Simulation summary

Calculations on the (11-20) face of SnZrBr6 in R-3 (10.2 Å film) with GGA-PBEsol yield an ionization potential of 6.54 eV.